MgO3Zn2 in P63mc | r2SCAN meta-GGA (remark: without LO-TO splitting) | highest Γ-point phonon frequency 644 cm-1
NPSc2 in P4/mmm, pressure: 4.5 GPa | DFT (PBEsol) (remark: without LO-TO splitting) | highest Γ-point phonon frequency 482 cm-1
AlFe in Imma | HSE06 hybrid DFT (remark: doubtful: it relaxed to a cell whose proportions differ from the given one's by over 8%; without LO-TO splitting) | highest Γ-point phonon frequency 367 cm-1
IrMgNbZn in F-43m | optB88-vdW (remark: without LO-TO splitting) | highest Γ-point phonon frequency 293 cm-1
InGaS2Se in Cmc21, -2.25% uniaxial strain along [010] | DFT-LDA (remark: without LO-TO splitting) | highest Γ-point phonon frequency 384 cm-1
CdKO2Rb in I4mm | r2SCAN meta-GGA (remark: without LO-TO splitting) | highest Γ-point phonon frequency 634 cm-1
Co4MnSc in F-43m | r2SCAN meta-GGA (remark: without LO-TO splitting) | highest Γ-point phonon frequency 362 cm-1
TiAs2O6Br2 in P-3 | SevenNet-0+D3(BJ) (machine-learned potential) (remark: doubtful: the cells may differ in a second way, such as a distortion that only some of them made, so their differences needn't come from the stated change; without LO-TO splitting) | highest Γ-point phonon frequency 882 cm-1
Ge3PtSr in I4mm | HISS (remark: doubtful: differences from other cells or methods may come from unequal k-meshes, smearings or other settings; without LO-TO splitting) | highest Γ-point phonon frequency 229 cm-1
Cs3S2Se2Ta in Fmm2, (001) biaxial strain, ε = -1% | r2SCAN meta-GGA (remark: without LO-TO splitting) | highest Γ-point phonon frequency 432 cm-1
Li3O4Ta in I-42m | GAM (remark: without LO-TO splitting) | highest Γ-point phonon frequency 808 cm-1
Al5IrPt4 in P4/m | PET-MAD-S 1.6 (machine-learned potential) (remark: without LO-TO splitting) | highest Γ-point phonon frequency 365 cm-1
Fe3V in Pm-3m, +0.5% uniaxial deformation along [111] | r2SCAN meta-GGA (remark: doubtful; without LO-TO splitting) | highest Γ-point phonon frequency 335 cm-1
AsIrSr in P63/mmc | HSE12s (remark: without LO-TO splitting) | highest Γ-point phonon frequency 240 cm-1
Cr3MoNb2 in R-3m, (0001) biaxial strain, ε = -0.5% | r2SCAN meta-GGA (remark: without LO-TO splitting) | highest Γ-point phonon frequency 396 cm-1
Al3RhTiW in Amm2 | SevenNet-0 (machine-learned potential) (remark: without LO-TO splitting) | highest Γ-point phonon frequency 302 cm-1